{"compound": "Ru2AlSn", "space_group": "#225", "method": "r²SCAN", "density of states at the Fermi level with spin-orbit coupling [per eV per atom]": 0.32}
{"compound": "V4GeC2Sb", "space_group": "#187", "method": "r²SCAN", "density of states at the Fermi level with spin-orbit coupling [per eV per atom]": 0.45}
{"compound": "Pd9Al2Bi", "space_group": "#123", "method": "r²SCAN", "density of states at the Fermi level with spin-orbit coupling [per eV per atom]": 0.60}
{"compound": "Ba2GaAmSe5", "space_group": "#2", "method": "r2SCAN+rVV10", "density of states at the Fermi level with spin-orbit coupling [per eV per atom]": 0.26}